{"formula": "Mg₄InPTe₄", "sg": "#36", "xc": "derived from a search for surface states (r2SCAN)", "remark": "may differ on a face or cut of like energy", "share of the crystal's semilocal gap that the face keeps [%]": 100}
{"formula": "alpha′-Ga₂S₃", "sg": "#9", "xc": "derived from a search for surface states (r2SCAN)", "share of the crystal's semilocal gap that the face keeps [%]": 98}
{"formula": "ZnInGaP₄H₄", "sg": "#82", "xc": "derived from a search for surface states (r2SCAN)", "share of the crystal's semilocal gap that the face keeps [%]": 90}
{"formula": "MgZn₅BeAl₁₀GeO₂₄", "sg": "#8", "xc": "derived from a search for surface states (r2SCAN)", "remark": "may differ on a face or cut of like energy", "share of the crystal's semilocal gap that the face keeps [%]": 75}